Calculated properties

- adsorbate-free Cu(111) paired with beta-Si3N4(0001) having 6.0 OH and 6.0 NH per square nanometre, initial uptake of HfI4 with no inhibitor, partial pressure of the precursor: 10 Pa: transition-state theory on optB88-vdW//r²SCAN+rVV10 (no better than guessing on published processes) (remark: r2SCAN+rVV10 missed its lab check on sticking probabilities; first steps on ideal surfaces, not a film's selectivity; the limits are for a further step that takes 1 s or no time; the slab has a lower form; this approach missed its lab check on selectivity; uptake on Cu(111) may be too high; uptake on hydroxylated Si3N4 may be too low) lower bound on log₁₀(r_Cu(111)/r_Si3N4) for hydroxylated Si3N4 at 150 °C 0.0, upper limit of log10(uptake rate on Cu(111) / uptake rate on hydroxylated Si3N4) at 150 °C 4.2